First-principles data

With r2SCAN+D3(BJ), we obtain for C6H6BFO2 (space group P21/c) (+2% biaxial strain in the (010) plane, other dimensions held) (remark: doubtful) a reciprocal of the direction-averaged inverse hole effective mass of 3.881 m₀. With GGA-PBEsol, we obtain for Fr3YLu2S6 (space group C2/m) a reciprocal of the direction-averaged inverse hole effective mass of 0.549 m₀. Calculations on ordered W0.5Mo0.5O3 (space group R3m) (ε_biax = -1% in the (0001) plane) with vdW-DF-C09 yield a reciprocal of the direction-averaged inverse hole effective mass of 1.588 m₀. Calculations on CdHfSiO5 (space group C2/c) with GGA-PBEsol (remark: doubtful) yield a reciprocal of the direction-averaged inverse hole effective mass of 3.046 m₀.